{"formula": "the aqueous cleavage of the Si-N bond of Si(NH2)2-NH in the ring Si(NH2)2NH(SiH2NH) (a cluster model of silicon nitride) by HF with H3O⁺", "case": "3 further explicit waters, etchant at 1 mol/L, its parts already together, associative path", "xc": "r2SCAN-D4/SMD//B3LYP-D4", "remark": "this method missed its lab check; ωB97M-V's Si-N barriers are far below those from measured etch rates", "ΔG‡(25 °C, largest rise from reactants or any earlier minimum, incl. off-path) [kJ mol⁻¹]": 14.5, "common logarithm of the transition-state theory (TST) rate per bond per second with 1 molar pre-associated etchant at 25 °C": 10.3}